Calculated properties

compound & symmetry & case & theory & remark & result \\
\hline
ordered PbS0.125Se0.375Te0.5 & R-3m & neutral H at an interstitial site (H_i), 32-atom cell, from the pure elements & HSE06 hybrid DFT & doubtful: it includes the strain energy of another functional's geometry & defect formation enthalpy ΔHf 1.25 eV \\
YMn2Ge2 & I4/mmm & - & BEEF-vdW & - & net spin moment 0.78 Bohr magnetons per atom \\